DFT results

1. SiBrCl3/TiSi(210) adsorption system (Si-terminated surface, crystal axes chosen so that b < c < a): detailed balance with unit sticking on optB88-vdW//rev-vdW-DF2 (remark: the same calculation in rev-vdW-DF2 missed its lab check on binding energies) log10 of the desorption rate constant in s⁻¹ (200 °C) 9.1, log10 of the desorption rate constant in s⁻¹ (300 °C) 10.3, log10 of the desorption rate constant in s⁻¹ (400 °C) 11.1
2. tetragonal (P42/nmc) ZrO2:Gd with Gd at a cation-site fraction of 6.25% and compensating V_O at an O-site fraction of 1.56%, +2% biaxial strain relative to the polar phase's (111) plane, lowest-energy orientation for this phase, one Zr30Gd2O63 SQS cell: r2SCAN+rVV10 (remark: not checked against measurements; the tetragonal cell is distorted, and is tetragonal only on average) shortest edge of the pseudocubic cell 5.137 Å, middle edge of the pseudocubic cell 5.155 Å, longest edge of the pseudocubic cell 5.242 Å